Computed values

Q: What does r2SCAN give for intermetallic Y3Cu4Zn2 (C2/m)?
A: The reflectance at 450 nm is 43 %, the reflectance at 550 nm is 74 %, the reflectance at 633 nm is 79 % and the reflectance at 650 nm is 79 %.